Within HSE06, Ca2RhF8 (1 0 0) [C2/m] (9.0 Å film) is found to have an E_vac − E_CBM of 5.00 eV. Within r2SCAN, ordered In0.5Ga0.5S (0 1 0) [P21/m] (9.2 Å film) is found to have an E_vac − E_CBM of 3.53 eV. strontium nitride hydride (10-10) [R-3m] (5.4 Å film) was studied in HSE06, where its E_vac − E_CBM equals 1.94 eV. Within PBEsol, Al4GaP3As2 (0 1 0) [Cm] (7.8 Å film) is found to have an E_vac − E_CBM of 4.32 eV. Within LDA, a freestanding sheet of ZrTeHI [R3m] (2 layers) (remark: doubtful) is found to have an E_vac − E_CBM of 3.07 eV. V3PO7 (11-20) [R3m] (8.0 Å film) was studied in r2SCAN, where its E_vac − E_CBM equals 4.17 eV. Within HSE06, the (100) surface of Cd2SnGeAs4 [I-4] (12.0 Å film) is found to have an E_vac − E_CBM of 3.88 eV. Within HSE06, NaAlSe2 (1 1 0) [I-42d] (7.0 Å film) is found to have an E_vac − E_CBM of 2.51 eV. The (100) surface of Mg2Zn3Te5 [I-4m2] (6.6 Å film) was studied in HSE06, where its E_vac − E_CBM equals 3.36 eV. A (001)-oriented film of Sr2SbBr (about 10 Å thick ({100} on the underlying cubic axes), with As for the outermost Sb) was studied in HISS, where its E_vac − E_CBM equals 2.06 eV. The (100) surface of In5Cl3I2 [C2/m] (6.3 Å film) was studied in HSE06, where its E_vac − E_CBM equals 2.65 eV. A freestanding sheet of indium monotelluride [R-3m] (3 layers) was studied in HSEsol, where its E_vac − E_CBM equals 4.05 eV. Within HSE06, cesium strontium bromide (11-20) [R3c] (12.5 Å film) is found to have an E_vac − E_CBM of 2.01 eV. ordered Zr0.5Ti0.5O2 (1 0 0) [P-421m] (9.4 Å film) was studied in OFR2, where its E_vac − E_CBM equals 4.24 eV. Al2B2N3As (0 1 0) [Cm] (6.6 Å film) was studied in HSE06, where its E_vac − E_CBM equals 3.21 eV. Within HISS, KMnVF6 (11-20) [P312] (5.5 Å film) is found to have an E_vac − E_CBM of 1.81 eV. Within HSE06, a neutral vacant Se site (Va_Se) in a sheet of Sb2SSeTe (20-atom cell) is found to have an E_vac − E_CBM of 4.21 eV. CaTl2Br4 (1 0 0) [C2/m] (18.3 Å film) was studied in HSE06, where its E_vac − E_CBM equals 2.48 eV. ordered In0.75Ga0.25As (11-20) [P3m1] (10.5 Å film) was studied in PBEsol, where its E_vac − E_CBM equals 4.15 eV. Within TASK, LaPSe (1 1 0) [Pnma] (10.3 Å film) is found to have an E_vac − E_CBM of 2.55 eV. Within mTASK, YSc2N3 (1 0 0) [P21/m] (16.9 Å film) is found to have an E_vac − E_CBM of 0.65 eV. The (001) surface of Pb2CdS3 [Cmcm] (11.7 Å film) was studied in r2SCAN, where its E_vac − E_CBM equals 3.19 eV. Within r2SCAN+rVV10, α-quartz silica (0001) [P3221] (9.1 Å film) is found to have an E_vac − E_CBM of 4.34 eV. Measurements on SiO2 (phase not stated) find an electron affinity of 0.9 eV. ordered Ge0.4Si0.6 (1 1 0) [C2/c] (14.0 Å film, hydrogen-capped) was studied in PBEsol, where its E_vac − E_CBM equals 3.71 eV. Cs5HBr4 (1 1 0) [I4/mmm] (10.7 Å film) was studied in r2SCAN, where its E_vac − E_CBM equals 0.74 eV. Within PBEsol, the (010) surface of PbSn2Te3 [Immm] (6.3 Å film) is found to have an E_vac − E_CBM of 3.40 eV. InBiSe2 (10-10) [R-3m] (6.1 Å film) was studied in r2SCAN, where its E_vac − E_CBM equals 3.87 eV. Within PBEsol, the (010) surface of In4GaP4As [Imm2] (8.2 Å film) is found to have an E_vac − E_CBM of 4.03 eV. A Si dopant on a Bi site (Si_Bi) in a sheet of SrBiSe2F (1 in 4) was studied in r2SCAN (remark: doubtful), where its E_vac − E_CBM equals 4.55 eV. Within optB86b-vdW, a freestanding sheet of Mo2S2SeTe [C2/m] (3 layers) (remark: doubtful) is found to have an E_vac − E_CBM of 3.97 eV. ordered Hg0.4Zn0.6Se (1 0 0) [Imm2] (4.1 Å film) was studied in PBEsol, where its E_vac − E_CBM equals 3.83 eV. Within sX-LDA, the (100) surface of RaCd2P2 [I4/mmm] (8.5 Å film) is found to have an E_vac − E_CBM of 3.73 eV.